Simulation summary

compound & space group & functional & result \\
\hline
ZrTi4Se8 & R-3m & r2SCAN + spin-orbit coupling & magnetic anisotropy constant K -0.014 MJ/m³; E$_{MCA}$ -0.0061 meV per magnetic atom \\
ordered CoGa$_{0.75}$Al$_{0.25}$ & P4/mmm, No. 123 & r2SCAN + spin-orbit coupling & magnetic anisotropy constant K -0.078 MJ/m³; E$_{MCA}$ -0.011 meV per magnetic atom \\
K$_{2}$MnSnBr$_{6}$ & R$\bar{3}$, No. 148 & r2SCAN + spin-orbit coupling & magnetic anisotropy constant K 0.0032 MJ/m³; E$_{MCA}$ 0.0064 meV per magnetic atom \\
Y$_{2}$MgFe$_{2}$ & Cmmm, No. 65 & r2SCAN + spin-orbit coupling & magnetic anisotropy constant K 0.10 MJ/m³; E$_{MCA}$ 0.035 meV per magnetic atom; μ₀H_a 0.60 T; magnetic hardness parameter 0.84; BH_max limit 36 kJ/m³ \\
ordered ScHf$_{0.5}$Zr$_{2}$Ti$_{0.5}$ & P4/mmm, No. 123 & r2SCAN + spin-orbit coupling & magnetic anisotropy constant K 0.41 MJ/m³; E$_{MCA}$ 0.46 meV per magnetic atom \\
HfFeCo$_{2}$ & R$\bar{3}$m, No. 166 & r2SCAN + spin-orbit coupling & magnetic anisotropy constant K -0.48 MJ/m³; E$_{MCA}$ -0.054 meV per magnetic atom \\
ZrTi$_{4}$Co & C2/m, No. 12 & r2SCAN + spin-orbit coupling & magnetic anisotropy constant K 0.026 MJ/m³; E$_{MCA}$ 0.017 meV per magnetic atom \\
NbFePt$_{3}$ & C2/c, No. 15 & r2SCAN + spin-orbit coupling & magnetic anisotropy constant K 0.35 MJ/m³; E$_{MCA}$ 0.16 meV per magnetic atom; μ₀H_a 1.8 T; magnetic hardness parameter 1.35; BH_max limit 48 kJ/m³ \\
Mg$_{2}$Co$_{3}$Sn & R$\bar{3}$m, No. 166 & r2SCAN + spin-orbit coupling & magnetic anisotropy constant K -0.066 MJ/m³; E$_{MCA}$ -0.013 meV per magnetic atom \\
Sr$_{6}$InCr(BO$_{3}$)$_{6}$ & R$\bar{3}$, No. 148 & r2SCAN + spin-orbit coupling & magnetic anisotropy constant K 0.0002 MJ/m³; E$_{MCA}$ 0.0005 meV per magnetic atom \\
Rh2FeGa & P4/mmm & r2SCAN + spin-orbit coupling & magnetic anisotropy constant K -0.19 MJ/m³; E$_{MCA}$ -0.062 meV per magnetic atom \\
CoZnGa & Pmmm, No. 47 & r2SCAN + spin-orbit coupling & magnetic anisotropy constant K 0.11 MJ/m³; E$_{MCA}$ 0.031 meV per magnetic atom \\
CaFe$_{2}$Ga$_{9}$ & P6/mmm, No. 191 & r2SCAN + spin-orbit coupling & magnetic anisotropy constant K 0.027 MJ/m³; E$_{MCA}$ 0.017 meV per magnetic atom \\
Na3Cr2TiTe6 & C2/m & r2SCAN + spin-orbit coupling & magnetic anisotropy constant K 0.70 MJ/m³; E$_{MCA}$ 0.46 meV per magnetic atom; μ₀H_a 6.8 T; magnetic hardness parameter 3.62; BH_max limit 13 kJ/m³ \\
CrPdAl2 & P4/mmm & r2SCAN + spin-orbit coupling & magnetic anisotropy constant K 0.18 MJ/m³; E$_{MCA}$ 0.066 meV per magnetic atom \\
Pb$_{2}$CeMnO$_{6}$ & C2/m, No. 12 & r2SCAN + spin-orbit coupling & magnetic anisotropy constant K 0.0048 MJ/m³; E$_{MCA}$ 0.0041 meV per magnetic atom \\
Zr$_{2}$Fe$_{3}$Ga & P6$_{3}$/mmc, No. 194 & r2SCAN + spin-orbit coupling & magnetic anisotropy constant K 0.78 MJ/m³; E$_{MCA}$ 0.15 meV per magnetic atom \\
CrFe$_{3}$ & Cmmm, No. 65 & r2SCAN + spin-orbit coupling & magnetic anisotropy constant K 0.045 MJ/m³; E$_{MCA}$ 0.0032 meV per magnetic atom; μ₀H_a 0.065 T; magnetic hardness parameter 0.14; BH_max limit 87 kJ/m³ \\
Ni$_{5}$Ir & P$\bar{6}$2m, No. 189 & r2SCAN + spin-orbit coupling & magnetic anisotropy constant K -13.5 MJ/m³; E$_{MCA}$ -0.95 meV per magnetic atom \\
Mo$_{3}$Cr$_{4}$ & I4/mmm, No. 139 & r2SCAN + spin-orbit coupling & magnetic anisotropy constant K -0.22 MJ/m³; E$_{MCA}$ -0.027 meV per magnetic atom \\
Mn$_{4}$Co$_{3}$Rh & I4/mmm, No. 139 & r2SCAN + spin-orbit coupling & magnetic anisotropy constant K -0.21 MJ/m³; E$_{MCA}$ -0.018 meV per magnetic atom \\
Co$_{2}$MnTe$_{6}$ & C2/m, No. 12 & r2SCAN + spin-orbit coupling & magnetic anisotropy constant K 0.097 MJ/m³; E$_{MCA}$ 0.13 meV per magnetic atom \\
RbFeO2 & Pbca & r2SCAN + spin-orbit coupling & magnetic anisotropy constant K 0.0054 MJ/m³; E$_{MCA}$ 0.0023 meV per magnetic atom \\
LaGdV2O8 & I-4m2 & r2SCAN + spin-orbit coupling & magnetic anisotropy constant K 0.057 MJ/m³; E$_{MCA}$ 0.061 meV per magnetic atom \\
Ni$_{6}$SiS$_{2}$ & I4mm, No. 107 & r2SCAN + spin-orbit coupling & magnetic anisotropy constant K 0.0075 MJ/m³; E$_{MCA}$ 0.0050 meV per magnetic atom \\
MnFe$_{2}$Pt$_{5}$ & Cmmm, No. 65 & r2SCAN + spin-orbit coupling & magnetic anisotropy constant K 4.56 MJ/m³; E$_{MCA}$ 1.1 meV per magnetic atom \\
LaMnCo$_{2}$ & R$\bar{3}$m, No. 166 & r2SCAN + spin-orbit coupling & magnetic anisotropy constant K 1.46 MJ/m³; E$_{MCA}$ 0.24 meV per magnetic atom \\
NbVFe$_{2}$ & P4/mmm, No. 123 & r2SCAN + spin-orbit coupling & magnetic anisotropy constant K -0.041 MJ/m³; E$_{MCA}$ -0.0047 meV per magnetic atom \\
Co$_{5}$Ni$_{7}$ & Cmmm, No. 65 & r2SCAN + spin-orbit coupling & magnetic anisotropy constant K 0.16 MJ/m³; E$_{MCA}$ 0.010 meV per magnetic atom; μ₀H_a 0.30 T; magnetic hardness parameter 0.34; BH_max limit 240 kJ/m³ \\
ordered Cr$_{2}$Sn$_{0.5}$Ge$_{0.5}$C & P$\bar{6}$m2, No. 187 & r2SCAN + spin-orbit coupling & magnetic anisotropy constant K -0.058 MJ/m³; E$_{MCA}$ -0.0092 meV per magnetic atom \\
YMgCo$_{2}$Ni$_{2}$ & Imm2, No. 44 & r2SCAN + spin-orbit coupling & magnetic anisotropy constant K 0.41 MJ/m³; E$_{MCA}$ 0.11 meV per magnetic atom; μ₀H_a 2.2 T; magnetic hardness parameter 1.55; BH_max limit 42 kJ/m³ \\
YFeBN & P4/nmm, No. 129 & r2SCAN + spin-orbit coupling & magnetic anisotropy constant K -0.084 MJ/m³; E$_{MCA}$ -0.024 meV per magnetic atom \\